Within r²SCAN+D3, glassy Si9As43Te48 (remark: a learned potential made the glass) is found to have a ΔE_form of 0.082 eV/atom.
Within r²SCAN+D3, amorphous Ge21Sb17Se62 (remark: a learned potential made the glass) is found to have a ΔE_form of -0.192 eV/atom.
glassy (SiO2)0.71(Ta2O5)0.29 was studied in r2SCAN (remark: a learned potential made the glass), where its ΔE_form equals -2.923 eV/atom.
Within r²SCAN+D3, glassy Ge12Sb14Se59.2S14.8 (remark: a learned potential made the glass) is found to have a ΔE_form of -0.115 eV/atom.